Simulation summary

* orthorhombic Pd6NiIn5 in Immm, (001) facet, 19.4 Å thick film: LDA vacuum work function 4.54 eV